DFT results

## Ru in P63/mmc, Cu on Ru's site at the I1 stacking fault on (0001)
r²SCAN results
remark: this method missed its lab check; the reference site may not be converged
Δγ per 1% of sites (dilute random solution estimate): -12.8 mJ/m²

## hafnium in P63/mmc, hexagonal, Mg_Hf at the (0001) I2 stacking fault
r²SCAN results
remark: this method missed its lab check
Δγ per 1% of sites (dilute random solution estimate): -11.2 mJ/m²

## iridium in Fm-3m, cubic, substitutional Nb on the Ir site at the (111) intrinsic stacking fault
r²SCAN results
remark: this method missed its lab check
Δγ per 1% of sites (dilute random solution estimate): -27.3 mJ/m²

## aluminum in Fm-3m, cubic, substitutional Sn on the Al site at the (111) intrinsic stacking fault
r²SCAN (VASP) results
remark: this method missed its lab check
Δγ per 1% of sites (dilute random solution estimate): -4.3 mJ/m²

## osmium in P63/mmc, hexagonal, Hf_Os at the (0001) I2 stacking fault
r²SCAN results
remark: this method missed its lab check
Δγ per 1% of sites (dilute random solution estimate): -31.0 mJ/m²

## copper in Fm-3m, cubic, Ca replacing Cu at the coherent twin interface with (111) twin plane
r²SCAN results
remark: this method missed its lab check
Δγ per 1% of sites (dilute random solution estimate): -1.1 mJ/m²

## rhodium metal in Fm-3m, cubic, substitutional Sc on the Rh site at the (111) intrinsic stacking fault
r²SCAN results
remark: this method missed its lab check
Δγ per 1% of sites (dilute random solution estimate): -18.3 mJ/m²

## platinum in Fm-3m, cubic, substitutional Cu on the Pt site at the (111) intrinsic stacking fault
r²SCAN results
remark: this method missed its lab check
Δγ per 1% of sites (dilute random solution estimate): -2.7 mJ/m²

## gold in Fm-3m, cubic, V substituting for Au at an intrinsic stacking fault (ISF) on (111)
r²SCAN results
remark: this method missed its lab check; an electronic state is unsure
Δγ per 1% of sites (dilute random solution estimate): 3.3 mJ/m²

## gallium(III) phosphide in F-43m, cubic, substitutional Sb on the P site at the (111) intrinsic stacking fault, charge 0
r²SCAN (VASP) results
remark: not checked against measurements; no larger than its uncertainty
change in the fault energy per 1% of sites (of the P sites, estimated for a dilute random solution): -0.1 mJ/m²

## Ti in P63/mmc, Rh on Ti's site at the I2 stacking fault on (0001)
r²SCAN results
remark: this method missed its lab check; this method probably overstates the magnetism
Δγ per 1% of sites (dilute random solution estimate): -16.0 mJ/m²

## Re in P63/mmc, Ni on Re's site at the I2 stacking fault on (0001)
r²SCAN results
remark: this method missed its lab check
Δγ per 1% of sites (dilute random solution estimate): 13.0 mJ/m²

## boron phosphide in F-43m, cubic, As replacing P at the coherent twin interface with (111) twin plane, a rotation twin, charge 0
r²SCAN (VASP) results
remark: not checked against measurements; no larger than its uncertainty
change in the fault energy per 1% of sites (of the P sites, estimated for a dilute random solution): -0.1 mJ/m²

## zirconium in P63/mmc, hexagonal, Ti_Zr at the (0001) I2 stacking fault
r²SCAN results
remark: this method missed its lab check
Δγ per 1% of sites (dilute random solution estimate): -1.8 mJ/m²

## silicon in P63/mmc, hexagonal, substitutional Ge on the Si site at the I3 (T2) (0001) stacking fault, charge 0
r²SCAN (VASP) results
remark: not checked against measurements; no larger than its uncertainty
Δγ per 1% of sites (dilute random solution estimate): 0.1 mJ/m²